Calculations on the (001) facet of InScO₃ (space group C2/m, monoclinic) (d_slab = 13.1 Å) with AM05 (remark: doubtful: it includes the strain energy of another functional's geometry) yield a surface energy of 0.72 J/m².

With PBEsol, we obtain for the (110) facet of zinc-blende BeS (space group F-43m, cubic) (d_slab = 5.2 Å) (remark: doubtful: it includes the strain energy of another functional's geometry) a surface energy of 0.81 J/m².

With RPBE, we obtain for the (11-20) surface of CdInAlO4 (space group R3m) (8.4 Å film) (remark: doubtful: it includes the strain energy of another functional's geometry) a surface energy of 0.56 J/m².

Calculations on the (110) facet of Cs₂GeF₆ (space group Fm-3m, cubic) (d_slab = 9.7 Å) with PBEsol yield a surface energy of 0.19 J/m².

Calculations on the (11-20) facet of Al₄N₃P (space group P3m1, trigonal) (d_slab = 6.5 Å) with r2SCAN yield a surface energy of 1.06 J/m².

Calculations on the (10-10) surface of wurtzite GaN (space group P63mc) (11.2 Å film) with CHGNet 0.3.0 (machine-learned potential) yield a surface energy of 1.01 J/m².

Calculations on the (110) facet of ordered Hf₀.₅Zr₀.₅N (space group P4/mmm, tetragonal) (d_slab = 9.1 Å) with PBE yield a surface energy of 1.46 J/m².

With r2SCAN, we obtain for the (001) surface of Cs3HF2 (space group Immm) (6.4 Å film) a surface energy of 0.33 J/m².

With PBE, we obtain for the (10-10) facet of wurtzite AlP (d_slab = 13.5 Å) a surface energy of 0.79 J/m².

With BLYP, we obtain for the (010) facet of HfSiO₄ (space group Cmmm, orthorhombic) (d_slab = 9.7 Å) (remark: doubtful: it includes the strain energy of another functional's geometry) a surface energy of 1.27 J/m².

Calculations on the (10-10) facet of WN (space group P6₃mc, hexagonal) (d_slab = 5.0 Å) with PBEsol yield a surface energy of 1.40 J/m².

Calculations on the (001) surface of GeSiN2O (space group P21) (9.7 Å film) with RPBE (remark: doubtful: it includes the strain energy of another functional's geometry) yield a surface energy of 1.36 J/m².